compound & space group & method & result \\
\hline
ZnNpF6 & Fm-3m & r²SCAN+U & electrons per atom (filled shells, Zn 3d) 9.9; band centre from the valence band top (filled shells, Zn 3d) -3.83 eV; electrons per atom (filled shells, Np 6d) 1.1; band centre from the valence band top (filled shells, Np 6d) -4.21 eV; electrons per atom (filled shells, Np 5f) 3.6; band centre from the valence band top (filled shells, Np 5f) -0.70 eV \\
Ca3MgNi & C2/m & r2SCAN & electrons per atom (filled shells, Ni 3d) 9.1; band centre from the Fermi level (filled shells, Ni 3d) -1.66 eV \\
FeAsO4 & #82 & r²SCAN+U & electrons per atom (filled shells, Fe 3d) 5.7; band centre from the valence band top (filled shells, Fe 3d) -4.85 eV; electrons per atom (filled shells, As 4s) 0.5; band centre from the valence band top (filled shells, As 4s) -8.49 eV; electrons per atom (filled shells, As 4p) 1.1; band centre from the valence band top (filled shells, As 4p) -4.39 eV \\
Yb2RuB6 & #55 & r2SCAN & electrons per atom (filled shells, B 2p) 2.4; band centre from the Fermi level (filled shells, B 2p) -3.90 eV \\
Y2FeAu & P4/mmm & r2SCAN & electrons per atom (filled shells, Y 4d) 2.3; band centre from the Fermi level (filled shells, Y 4d) -1.93 eV; electrons per atom (filled shells, Fe 3d) 6.7; band centre from the Fermi level (filled shells, Fe 3d) -2.16 eV; electrons per atom (filled shells, Au 5d) 9.6; band centre from the Fermi level (filled shells, Au 5d) -5.09 eV \\
SmAgAs2 & #129 & r2SCAN & electrons per atom (filled shells, Sm 5d) 2.2; electrons per atom (filled shells, Ag 4d) 9.8; band centre from the Fermi level (filled shells, Ag 4d) -4.67 eV; electrons per atom (filled shells, As 4s) 1.6; band centre from the Fermi level (filled shells, As 4s) -10.62 eV; electrons per atom (filled shells, As 4p) 3.7 \\
La2PtAgZn & #11 & r2SCAN & electrons per atom (filled shells, La 5d) 2.3; band centre from the Fermi level (filled shells, La 5d) -2.16 eV; electrons per atom (filled shells, La 4f) 0.2; band centre from the Fermi level (filled shells, La 4f) -2.08 eV; electrons per atom (filled shells, Pt 5d) 8.9; band centre from the Fermi level (filled shells, Pt 5d) -3.58 eV \\
CTGS (Ca3Ga3TaSi2O14) & - & r2SCAN & electrons per atom (filled shells, Ga 4s) 0.5; band centre from the valence band top (filled shells, Ga 4s) -5.61 eV; electrons per atom (filled shells, Ga 4p) 0.8; band centre from the valence band top (filled shells, Ga 4p) -3.42 eV; electrons per atom (filled shells, Ta 5d) 2.3; band centre from the valence band top (filled shells, Ta 5d) -3.33 eV \\
HgV2O2F8 & #2 & r²SCAN+rVV10 & electrons per atom (filled shells, Hg 5d) 9.9; band centre from the valence band top (filled shells, Hg 5d) -3.28 eV; electrons per atom (filled shells, V 3d) 2.8; band centre from the valence band top (filled shells, V 3d) -2.80 eV; electrons per atom (filled shells, O 2p) 4.3; band centre from the valence band top (filled shells, O 2p) -1.19 eV \\
LaMgAg & #189 & r2SCAN & electrons per atom (filled shells, La 5d) 2.5; band centre from the Fermi level (filled shells, La 5d) -1.53 eV; electrons per atom (filled shells, La 4f) 0.1; band centre from the Fermi level (filled shells, La 4f) -1.19 eV; electrons per atom (filled shells, Ag 4d) 9.8; band centre from the Fermi level (filled shells, Ag 4d) -5.29 eV \\
Cu2IrGa & #123 & r2SCAN & electrons per atom (filled shells, Cu 3d) 9.7; band centre from the Fermi level (filled shells, Cu 3d) -3.13 eV; electrons per atom (filled shells, Ir 5d) 8.3; band centre from the Fermi level (filled shells, Ir 5d) -2.83 eV; electrons per atom (filled shells, Ga 4s) 1.2; band centre from the Fermi level (filled shells, Ga 4s) -7.56 eV \\
Ba2Hf3O8 & #12 & r2SCAN & electrons per atom (filled shells, Ba 5p) 5.9; band centre from the valence band top (filled shells, Ba 5p) -10.08 eV; electrons per atom (filled shells, Hf 5d) 1.7; band centre from the valence band top (filled shells, Hf 5d) -2.63 eV; electrons per atom (filled shells, O 2p) 5.1; band centre from the valence band top (filled shells, O 2p) -1.67 eV \\